1. H-adsorbed Ni(100) (θ = 8.3 H/nm², initially adsorbate-free surface), 0.96 nm^2 surface supercell: r²SCAN+rVV10 (remark: from a provisional projection) mean ICOHP of the intact back bonds to Ni before the modification (surface Ni bonded to 2 H of the added atoms) -1.15 eV, mean ICOHP of the intact back bonds to Ni after the modification (surface Ni bonded to 2 H of the added atoms) -0.97 eV
2. H-covered NiAl(110) at a coverage of 4.3 H atoms/nm², starting from the clean surface, 0.92 nm^2 surface supercell: r²SCAN+rVV10 (remark: from a provisional projection) mean ICOHP of the intact back bonds to Ni before the modification (surface Al bonded to 1 H of the added atoms) -1.42 eV, mean ICOHP of the intact back bonds to Ni after the modification (surface Al bonded to 1 H of the added atoms) -1.31 eV